PBE run on KLiNb2O6 [R3m], +1.6% biaxial strain in the (0001) plane, other dimensions held finished: E(ε) − E(0) = 3.241 meV atom⁻¹, mean in-plane stress (negative in compression) = 1.833 GPa
HSE06 run on Pb3HgSe4 [R-3m] finished: calculated energy band gap = 0.77 eV
r2SCAN run on TaGeSi [P2], at 8 GPa finished: V/N = 14.7 A^3/atom
LDA run on Sc2InGaN4 [Pmm2], +0.5% biaxial strain in the (001) plane finished: calculated smallest direct gap = 1.614 eV
PET-OMAD-S+D3(BJ) (machine-learned potential) run on In2AlN3 [Cmc21] finished: E_f = -0.56 eV atom⁻¹
r2SCAN run on Nb2AsP [P-6m2] finished: V/N = 16.9 A^3/atom
rigid-ion Morse (force field) run on orthorhombic-I ZrO2 [Pbca] finished: relative energy (fluorite-type polymorph taken as zero) = -5.65 meV atom⁻¹
PBE run on MgZnO2 [P3m1], -1.5% uniaxial strain along [11-20] finished: V/N = 12.2 A^3/atom